Calculated properties

Compound & System & Method & Mean Bader charge of Ca [e] & Mean Bader charge of Hf [e] & Mean Bader charge of Zr [e] & Mean Bader charge of O [e] \\
\hline
polar Pca2₁ phase of Hf$_{0.5}$Zr$_{0.5}$O$_{2}$ with 3.12 cat.% Ca and compensating vacancies on 1.56% of O sites & epitaxially strained to the (001) plane of the polar phase at +2% biaxial strain, in its own lowest-energy orientation, single Zr$_{16}$Hf$_{15}$CaO$_{63}$ SQS & r2SCAN+rVV10 & 1.58 & 2.73 & 2.69 & -1.36 \\